1. Ga at the Si site near the SiO2-on-Al0.25Ga0.75N polar-face interfaces, 6.0 Å inside a-SiO2, from interface 1, the metal face (0001) of Al0.25Ga0.75N against SiO2, at a 4-fold O-coordinated site: HSE06 (remark: one site in one model; includes a wider rearrangement of the stack; this method missed its lab check; includes rebonding) optical (vertical) defect level for charge 0 → -1, referenced to the valence band edge of Al0.25Ga0.75N 2.47 eV, reorganization energy in the final charge state, q = 0 → -1 1.79 eV, mass-weighted displacement ΔQ between charge states 0 and -1 13.8 amu^½ Å
2. interstitial H near the interface of Al2O3 on Al0.25Ga0.75N(0001), 5.1 Å into the amorphous Al2O3 from interface 1, the Ga face, (0001), of Al0.25Ga0.75N against Al2O3, bonded to 1 O at charge +1, bonded to 2 Al at charge -1: HSE06 (remark: one site in one model; one charge is only metastable; the H stays a proton, with its electrons on the stack's own atoms; this method missed its lab check; includes rebonding) optical (vertical) defect level for charge 0 → +1, referenced to the valence band edge of Al0.25Ga0.75N 2.69 eV, reorganization energy in the final charge state, q = 0 → +1 2.26 eV, mass-weighted displacement ΔQ between charge states +1 and 0 3.4 amu^½ Å